Computed values

We ran RPBE on rescaled r2SCAN geometries on a freestanding 0.88 nm (111) film of Rh (metallic rhodium) (Fm-3m, No. 225) (4 monolayers, 300 K, transport along [1-21]) (remark: not checked against measurements) and found that its ballistic conductance per width is 20.5 G₀/nm, its ballistic conductance per cross-sectional area is 1.79 ×10¹⁵ S/m², its ratio to the bulk's ballistic conductance per area is 0.793 and its ratio to the bulk's conductivity (at the same constant relaxation time) is 0.702.